Ag2NaK3Te3 (space group Amm2) by r2SCAN meta-GGA (remark: doubtful: the cell and its end members may not have kept one structure) → KNaTe–KAgTe mixing energy (P-62m endmembers as reference) 3.828 meV atom⁻¹